KMg2Zn2AsO3 (Amm2, #38) / WC (remark: doubtful) / hole conductivity effective mass (directional harmonic mean) 0.532 m_0
LaScSb2O6 (R3m, #160) / DFT-LDA / mean atomic volume 17.1 Å^3/atom